{"compound": "O_i in a-In-Zn-O (In:Zn = 5:1)", "system": "at a site where it rests at charge 0 as a peroxide ion, with O bonded to In at 2.11 Å, In at 2.27 Å, and O bonded to Zn at 2.15 Å, In at 2.23 Å, In at 2.23 Å, Fermi level at the conduction band minimum, against ½O2", "method": "DFT-HSE06", "remark": "a learned potential made the glass; not checked against measurements, and a related check on crystals missed; one site in one model", "E^f (q = 0) [eV]": 0.45, "E^f (q = -2) [eV]": -0.13}
{"compound": "CHCHCHCHCHC* → CHCHCHCHC* + CH* step on the Al-terminated (110) facet of γ-TiAl", "method": "r2SCAN+rVV10//rev-vdW-DF2", "remark": "not checked against measurements; the slab's lower magnetic state isn't used", "ΔEr (each adsorbed species calculated separately) [eV]": -0.91}